DFT results

* wurtzite GaN (P63mc), Fe on Ga's site, charge -1, spin 2, about Cs symmetry, nucleus: Ga with 4 N at 1.90 to 1.96 Å, 3.18 Å from the atom with the most spin, mean of 2 alike: HSE06 C_Q(⁶⁹Ga) -13.0 MHz, quadrupolar asymmetry parameter η_Q 0.22, net unpaired spin inside the atomic Voronoi polyhedron 0.006 electrons, site-projected net spin of s character (PAW sphere) 0.001 electrons, net p-electron spin within the atom's projector augmented-wave sphere 0.001 electrons, d-orbital spin population in the atom's PAW sphere 0.002 electrons
* interstitial hydrogen near the Si4O5N2/Si(001) heterointerface, 0.4 Å into the Si from interface 2, bonded to 1 Si at charge +1, bonded to 1 Si at charge -1: r2SCAN (remark: one site in one model; shallow levels aren't counted) stable defect charge at E_F − E_V = 0, with E_V that of Si 1 e, stable charge state at the Si CBM 0.00 e
* organosilicate glass (SiCOH) with one methyl group to three Si (modelled as Si30C10O55H30), one H2O molecule, at one cell's lowest site, centred 2.59 Å from the nearest atom of the undisturbed glass, closest contact H to O 2.01 Å, at rest: r²SCAN+rVV10 (remark: the glass is a bond-switching model) highest harmonic normal-mode frequency of the gas species with the glass network fixed 3820 cm⁻¹, harmonic vibrational frequency of the guest's 2nd highest mode with the glass atoms frozen 3700 cm⁻¹, guest harm. vib. freq. (3rd highest, glass fixed) 1620 cm⁻¹, 4th highest harmonic eigenfrequency of the guest with the glass immobilised 490 cm⁻¹, 5th highest harmonic eigenfrequency of the guest with the glass immobilised 340 cm⁻¹, 6th highest harmonic eigenfrequency of the guest with the glass immobilised 280 cm⁻¹
* perovskite-phase SrTiO3 with Ba occupying 1 of the Sr sites in 4 formula units, (110) film, +2% epitaxial strain, Pm phase, pseudocubic setting a ≤ b: r²SCAN+rVV10 (remark: this method missed its lab check; for one orientation of the dopants; the cell is polar, so this may be a frozen ferroelectric's response; r2SCAN+rVV10 missed a lab check of how strain shifts anatase's soft mode; omits the quantum motion that keeps real SrTiO3 non-polar) wavenumber of the soft transverse optical phonon polarised along a 133 cm⁻¹, frequency of the soft mode polarized along b 133 cm⁻¹, soft TO mode frequency for E ∥ c 96 cm⁻¹, ratio of the soft-mode dielectric strength to the ionic permittivity along a 0.12, ratio of the soft-mode dielectric strength to the ionic permittivity along b 0.12, soft-mode fraction of the ionic dielectric constant along c 0.13